Computed values

[r2SCAN with spin–orbit coupling] monoclinic Y4C7 (P2_1/c), p-type transport (remark: The undoped crystal's own electrons and holes change the coefficient by 10 μV/K or more up to 10¹⁹ per cm³ at 900 K, and the second set's often at heavier doping and lower temperature too. Those values hang on the gap, and on giving electrons and holes the same relaxation time. r2SCAN usually makes a gap too narrow. HSE06 gives these bands a gap of 1.19 eV): Seebeck coefficient at 900 K and a carrier concentration of 1e+18 cm⁻³ = 135 μV/K, Seebeck coefficient at 900 K and a carrier concentration of 1e+19 cm⁻³ = 461 μV/K, Seebeck coefficient at 900 K and a carrier concentration of 1e+20 cm⁻³ = 301 μV/K, Seebeck coefficient at 900 K and a carrier concentration of 1e+21 cm⁻³ = 136 μV/K